Computed values

compound; symmetry; measured; method; shear modulus [GPa]; Young's modulus [GPa]
triclinic Er₄O₂₄RbTa₂TlW₄; P1̄; -; r2SCAN; 24; 63
monoclinic In₃Se₄; C2/m; -; r2SCAN+rVV10; 29; 73
tetragonal Ru₄Si₃Zn; P4/mmm; -; r2SCAN; 121; 314
wurtzite aluminium antimonide; -; AlSb (F-43m): shear modulus = 33 GPa (polycrystal, 298 K), Young's modulus = 83 GPa (polycrystal, 298 K); r2SCAN+rVV10; 31; 80
LuCuO3; Pnma; -; r2SCAN+U; 88; 231
tetragonal niobium diboride; I4₁/amd; NbB2 (P6/mmm): Young's modulus = 637 GPa (298 K); r2SCAN; 212; 514
hexagonal AsCo₃Ge₂; P6̄2m; -; r2SCAN; 82; 212
NiBeSi; F-43m; -; r2SCAN; 39; 107
chalcopyrite As₂BeSi; -; -; r2SCAN+rVV10; 64; 154
tetragonal DyLaO₅S₂Ti₂; I4mm; -; r2SCAN; 63; 164
rhombohedral CH₃NH₃Na₂InSi(BF₄)₂F₆; R3m; -; r2SCAN+rVV10; 11; 30
hexagonal C₆Li; P6₃/mmc; -; r2SCAN; 125; 297
zinc blende cobalt mononitride; -; -; r2SCAN; 56; 152
orthorhombic dicalcium silicide; -; -; r2SCAN; 24; 60
rhombohedral MgN₄Ti₃; R3̄m; -; r2SCAN; 183; 443
LiAg2VS4; Pmn21; -; r2SCAN; 11; 30
rhombohedral Sb₆Sn₅; R3̄m; -; r2SCAN; 20; 53
cubic pyrochlore scandium digermanate; -; -; r2SCAN; 137; 344
MnCu4Sn; F-43m; -; r2SCAN; 63; 163
Ta8W; I4/mmm; -; r2SCAN; 74; 198
rhombohedral IrRhS₃; R3̄; -; r2SCAN+rVV10; 89; 228
Cs3Y2ScSe3S3; Cm; -; r2SCAN; 26; 64
δ′-dititanium nitride; I4₁/amd; -; r2SCAN; 115; 289
triclinic C₂₂H₃; P1̄; -; r2SCAN+rVV10; 103; 247